First-principles data

When a Sr-for-La substitution (Sr_La) in La₃Ru₂ (R-3c, rhombohedral) (1 in every 18 substituted) is calculated with DFT (r2SCAN), the lattice constant a is 7.313 Å, the lattice constant c is 18.72 Å, the mean distance from the doped site to its 4 nearest neighbours is 3.221 Å and the change in volume per atom is 1.097 %.